Computed values

We ran DFT (PBEsol) on SnGeTe2 in R3m (+1% biaxial strain in the (0001) plane) and found that its strain normal to the (0001) plane is -1.029 %.
We ran DFT (PBE) on Co5Cu in P-3m1, no. 164 (under biaxial strain of +0.8% in the (0001) plane) and found that its strain normal to the (0001) plane is -0.457 %.
When Ge2Si7Sn in R3m, no. 160 (under biaxial strain of +2.25% in the (0001) plane) is calculated with DFT (PBE), the strain normal to the (0001) plane is -0.823 %.
When Hf2S6Zr in P-3m1, no. 164 (under biaxial strain of -2.25% in the (0001) plane) is calculated with PBE+D3(BJ), the strain normal to the (0001) plane is 0.789 %.
When LiGaS2 in P-3m1 (+1.5% biaxial strain in the (0001) plane) is calculated with DFT (PBEsol), the strain normal to the (0001) plane is -0.601 %.
We ran DFT (r2SCAN) on Si3Ge2Sn in P3m1 (-0.5% biaxial strain in the (0001) plane) and found that its strain normal to the (0001) plane is 0.203 %.
We ran DFT (PBEsol) on Mg2TiGeO6 in R3 (+1.2% biaxial strain in the (0001) plane) and found that its strain normal to the (0001) plane is -0.782 %.
When CGeSi2 in P63mc, no. 186 (under biaxial strain of +1.5% in the (0001) plane) is calculated with DFT (PBE), the strain normal to the (0001) plane is -0.587 %.